Computed values

r2SCAN meta-GGA predicts that orthorhombic CaMgCu (space group Cmcm) has a bulk modulus B0 of 43 GPa.

r2SCAN meta-GGA gives tetragonal NbPt9In2 (space group P4/mmm) a bulk modulus B0 of 231 GPa.

r2SCAN+U predicts that Ca2CrF6 (space group P21/c) has a bulk modulus B0 of 39 GPa.

r2SCAN meta-GGA predicts that tetragonal Zr3Ru2Pt (space group P4/mmm) has a bulk modulus B0 of 186 GPa.

r2SCAN meta-GGA gives YRh6Sb4 (space group P-6m2) a bulk modulus B0 of 168 GPa.

r2SCAN meta-GGA gives tetragonal Sc2Ge (space group P4/nmm) a bulk modulus B0 of 83 GPa.

r2SCAN meta-GGA predicts that orthorhombic Ti3NbC4 (space group Cmmm) has a bulk modulus B0 of 276 GPa.

r2SCAN meta-GGA gives tetragonal Ti3Pt4As4 (space group I-42m) a bulk modulus B0 of 141 GPa.

r2SCAN meta-GGA gives cubic holmium dihydride (HoH2) (space group Fm-3m) a bulk modulus B0 of 91 GPa.

r2SCAN meta-GGA gives orthorhombic SrCaPdGa (space group Amm2) a bulk modulus B0 of 34 GPa.

r2SCAN meta-GGA predicts that tetragonal Y2Ni3AuSi4 (space group P-4m2) has a bulk modulus B0 of 146 GPa.

r2SCAN meta-GGA predicts that orthorhombic Ca3C3Cl2 (space group Cmcm) has a bulk modulus B0 of 62 GPa.

r2SCAN meta-GGA gives orthorhombic Sr2TbCu2GaO7 (space group Ima2) a bulk modulus B0 of 127 GPa.

r2SCAN meta-GGA predicts that orthorhombic TaNi2Ir (space group Cmcm) has a bulk modulus B0 of 274 GPa.

r2SCAN+U gives monoclinic MgMn2Ge4O12 (space group C2) a bulk modulus B0 of 115 GPa.

r2SCAN meta-GGA predicts that hexagonal Hf5Sn3 (space group P63/mcm) has a bulk modulus B0 of 121 GPa.